Calculated properties

According to r2SCAN+rVV10, SnTe (space group Pm-3m) has a states at Fermi level with spin-orbit coupling of 0.75 per eV per atom.

At the DFT-r2SCAN level, B2CRh2Th (space group I4/mmm) shows a states at Fermi level with spin-orbit coupling of 0.17 per eV per atom.

According to DFT-r2SCAN, Au2Nb (space group P6/mmm) has a states at Fermi level with spin-orbit coupling of 0.26 per eV per atom.

At the r2SCAN+rVV10 level, IrTe2 (space group P-3m1) shows a states at Fermi level with spin-orbit coupling of 0.54 per eV per atom.

At the r2SCAN+rVV10 level, CrTeSe4 (space group P2/m) shows a states at Fermi level with spin-orbit coupling of 0.26 per eV per atom.

According to DFT-r2SCAN, Rh3InSnSe2 (space group R-3m) has a states at Fermi level with spin-orbit coupling of 0.20 per eV per atom.

According to DFT-r2SCAN, FeTe2 (iron ditelluride) (space group Pa-3) has a states at Fermi level with spin-orbit coupling of 0.45 per eV per atom.

At the DFT-r2SCAN level, Ba3In2O5Te (space group P4/mmm) shows a states at Fermi level with spin-orbit coupling of 0.007 per eV per atom.